Formula  Symmetry  Case  Theory  Average distance from each atom to its closest neighbor [Å]  Extent of the slab's atomic coordinates along the surface normal [Å]  Minimum atomic pair distance r_min [Å]
aluminum diboride(11-20) slab  P6/mmm  slab thickness = 9.0 Å  DFT (r2SCAN)  1.911  7.917  1.658